* α-alumina (R-3c), C_Al–C_Al center, charge +3, spin 1/2, about C1 symmetry, nucleus: O with 3 Al at 1.89 to 1.99 Å, with the most spin: r²SCAN on HSE06 geometries eQV_zz/h at the ¹⁷O nucleus -10.4 MHz, atomic spin population (Voronoi partitioning) 0.687 electrons
* monoclinic hafnium oxide (P21/c), Ba_Hf–Nb_Hf center, charge -2, spin 1/2, about C1 symmetry, nucleus: O with 3 Hf at 2.02 to 2.38 Å, 1 O at 2.32 Å and 1 Nb at 2.38 Å, 2.38 Å from the atom with the most spin: r²SCAN on HSE06 geometries eQV_zz/h at the ¹⁷O nucleus 1.63 MHz, atomic spin population (Voronoi partitioning) 0.024 electrons